First-principles data

The reaction SiH2Cl* → SiHCl* + H* (decomposition of an adsorbed fragment; the group's H moves to a surface Ge atom that is three or more bonds from its site, and its Si atom bonds to a surface Ge atom that is two bonds from its site) at the two atoms of one dimer (Ge-SiH2Cl and Ge-Cl) on otherwise unpassivated Ge(001)-(2×1) (in-plane supercell area 2.56 nm²) was studied in r2SCAN+rVV10 (remark: a state with two lone dangling bonds may have a lower, spin-polarized form; other bonds change too; the reference surface relaxed to a lower form), where its length of the new H-Ge bond in the product equals 1.54 Å and its length of the new Si-Ge bond in the product equals 2.44 Å.